Computed values

MgMoSe4 (C2/c)
functional: SCAN+rVV10
electronic DOS in a window of about ±0.4 eV centered on the Fermi energy: 0.339 states/eV per atom